Simulation summary

At the r²SCAN level, Sr2Pd4PtSn3 in P-4m2 shows an occupation n_5p per Sn atom of 2.9 and a normalized first moment of the occupied Sn 5p projected density of states about E_F of -2.87 eV.

According to r2SCAN+rVV10, Y2BiGaS6 in P21/m has an occupation n_4p per Ga atom of 1.6, an occupation n_3p per S atom of 4.7 and a centroid of the occupied S 3p PDOS (E_VBM = 0) of -1.86 eV.

At the r²SCAN level, Lu2Ni2In in No. 65 shows an occupation n_5d per Lu atom of 2.2, a normalized first moment of the occupied Lu 5d projected density of states about E_F of -2.50 eV, an occupation n_4f per Lu atom of 14, a normalized first moment of the occupied Lu 4f projected density of states about E_F of -4.78 eV, an occupation n_3d per Ni atom of 8.9 and a normalized first moment of the occupied Ni 3d projected density of states about E_F of -1.97 eV.

At the r²SCAN level, NbH in No. 66 shows an occupation n_4d per Nb atom of 4.3, a normalized first moment of the occupied Nb 4d projected density of states about E_F of -2.68 eV, an occupation n_1s per H atom of 1.0 and a normalized first moment of the occupied H 1s projected density of states about E_F of -7.18 eV.

According to r2SCAN+rVV10, Zn(HSeO3)2·2H2O in No. 14 has an occupation n_2p per O atom of 5.0 and a centroid of the occupied O 2p PDOS (E_VBM = 0) of -3.13 eV.

At the r²SCAN level, UIrAl in P-62m shows an occupation n_6d per U atom of 2.9, a normalized first moment of the occupied U 6d projected density of states about E_F of -3.07 eV, an occupation n_5f per U atom of 2.9, a normalized first moment of the occupied U 5f projected density of states about E_F of -0.95 eV, an occupation n_5d per Ir atom of 7.8 and a normalized first moment of the occupied Ir 5d projected density of states about E_F of -3.32 eV.

According to r2SCAN+rVV10, C12H14N2O6P2Zn in No. 2 has an occupation n_2p per C atom of 2.9, a centroid of the occupied C 2p PDOS (E_VBM = 0) of -4.66 eV, an occupation n_3p per P atom of 1.3, a centroid of the occupied P 3p PDOS (E_VBM = 0) of -5.31 eV, an occupation n_2p per O atom of 5.1 and a centroid of the occupied O 2p PDOS (E_VBM = 0) of -2.90 eV.

According to r²SCAN, Ca2EuRuO6 in No. 7 has an occupation n_2p per O atom of 5.0 and a centroid of the occupied O 2p PDOS (E_VBM = 0) of -2.55 eV.

At the r²SCAN level, BaNb(PO4)2 in C2/m shows an occupation n_2p per O atom of 5.0 and a centroid of the occupied O 2p PDOS (E_VBM = 0) of -5.68 eV.

At the r2SCAN+rVV10 level, ZnMnTeSe in No. 160 shows an occupation n_3d per Zn atom of 10, a centroid of the occupied Zn 3d PDOS (E_VBM = 0) of -6.77 eV, an occupation n_3d per Mn atom of 5.3, a centroid of the occupied Mn 3d PDOS (E_VBM = 0) of -3.02 eV, an occupation n_5s per Te atom of 1.9 and a centroid of the occupied Te 5s PDOS (E_VBM = 0) of -11.03 eV.

At the r2SCAN+rVV10 level, Rb2Np2PuSe6 in No. 12 shows an occupation n_4p per Rb atom of 6.0, a normalized first moment of the occupied Rb 4p projected density of states about E_F of -11.36 eV, an occupation n_6d per Np atom of 2.0, an occupation n_5f per Np atom of 4.1, a normalized first moment of the occupied Np 5f projected density of states about E_F of -0.78 eV and an occupation n_6d per Pu atom of 2.2.

At the r²SCAN level, Zr2CuAu in No. 99 shows an occupation n_4d per Zr atom of 3.1, a normalized first moment of the occupied Zr 4d projected density of states about E_F of -1.76 eV, an occupation n_3d per Cu atom of 9.7, a normalized first moment of the occupied Cu 3d projected density of states about E_F of -3.17 eV, an occupation n_5d per Au atom of 9.5 and a normalized first moment of the occupied Au 5d projected density of states about E_F of -5.38 eV.

At the r²SCAN level, SrGa2TiO6 in No. 15 shows an occupation n_4s per Ga atom of 0.5, a centroid of the occupied Ga 4s PDOS (E_VBM = 0) of -5.30 eV, an occupation n_4p per Ga atom of 0.7, a centroid of the occupied Ga 4p PDOS (E_VBM = 0) of -3.12 eV, an occupation n_3d per Ti atom of 2.1 and a centroid of the occupied Ti 3d PDOS (E_VBM = 0) of -2.61 eV.

At the r²SCAN level, Fe5Si3 in No. 193 shows an occupation n_3d per Fe atom of 6.9, a normalized first moment of the occupied Fe 3d projected density of states about E_F of -2.57 eV, an occupation n_3p per Si atom of 3.1 and a normalized first moment of the occupied Si 3p projected density of states about E_F of -4.75 eV.

At the r2SCAN+rVV10 level, C44H32O2P2 in No. 5 shows an occupation n_2p per O atom of 4.4 and a centroid of the occupied O 2p PDOS (E_VBM = 0) of -5.05 eV.

At the r2SCAN+rVV10 level, La3ZnN in No. 62 shows an occupation n_5d per La atom of 2.1, a normalized first moment of the occupied La 5d projected density of states about E_F of -1.62 eV, an occupation n_4f per La atom of 0.2, a normalized first moment of the occupied La 4f projected density of states about E_F of -1.89 eV, an occupation n_3d per Zn atom of 9.9 and a normalized first moment of the occupied Zn 3d projected density of states about E_F of -6.98 eV.

According to r²SCAN, BaPaO3 in Pm-3m has an occupation n_5p per Ba atom of 5.9, a centroid of the occupied Ba 5p PDOS (E_VBM = 0) of -15.81 eV, an occupation n_6d per Pa atom of 1.5, a centroid of the occupied Pa 6d PDOS (E_VBM = 0) of -6.57 eV, an occupation n_5f per Pa atom of 1.9 and a centroid of the occupied Pa 5f PDOS (E_VBM = 0) of -2.58 eV.

At the r2SCAN+rVV10 level, C26H32N2NiO2S4 in No. 2 shows an occupation n_2p per N atom of 3.5, a centroid of the occupied N 2p PDOS (E_VBM = 0) of -4.18 eV, an occupation n_1s per H atom of 0.7, a centroid of the occupied H 1s PDOS (E_VBM = 0) of -6.04 eV, an occupation n_3d per Ni atom of 8.8 and a centroid of the occupied Ni 3d PDOS (E_VBM = 0) of -1.03 eV.

At the r2SCAN+rVV10 level, La4PdSe3 in No. 13 shows an occupation n_4p per Se atom of 4.4 and a normalized first moment of the occupied Se 4p projected density of states about E_F of -4.24 eV.

According to r²SCAN, InTaF6 in No. 166 has an occupation n_5s per In atom of 1.9, a centroid of the occupied In 5s PDOS (E_VBM = 0) of -0.58 eV, an occupation n_5p per In atom of 0.3, a centroid of the occupied In 5p PDOS (E_VBM = 0) of -4.70 eV, an occupation n_5d per Ta atom of 2.0 and a centroid of the occupied Ta 5d PDOS (E_VBM = 0) of -5.63 eV.

At the r²SCAN level, KHTeO3 in No. 2 shows an occupation n_5p per Te atom of 2.0, a centroid of the occupied Te 5p PDOS (E_VBM = 0) of -3.94 eV, an occupation n_2p per O atom of 5.1 and a centroid of the occupied O 2p PDOS (E_VBM = 0) of -2.44 eV.

According to r²SCAN, YTiC2 in No. 194 has an occupation n_4d per Y atom of 2.0, a normalized first moment of the occupied Y 4d projected density of states about E_F of -2.86 eV, an occupation n_3d per Ti atom of 2.7, a normalized first moment of the occupied Ti 3d projected density of states about E_F of -2.63 eV, an occupation n_2p per C atom of 3.3 and a normalized first moment of the occupied C 2p projected density of states about E_F of -3.71 eV.

According to r2SCAN+rVV10, Sr2SnSb2 in No. 127 has an occupation n_5s per Sn atom of 1.8, a normalized first moment of the occupied Sn 5s projected density of states about E_F of -6.80 eV, an occupation n_5p per Sn atom of 2.9, a normalized first moment of the occupied Sn 5p projected density of states about E_F of -2.37 eV, an occupation n_5s per Sb atom of 1.8 and a normalized first moment of the occupied Sb 5s projected density of states about E_F of -9.60 eV.

At the r²SCAN level, KAg(NO3)4 in No. 14 shows an occupation n_2p per O atom of 4.4 and a centroid of the occupied O 2p PDOS (E_VBM = 0) of -3.12 eV.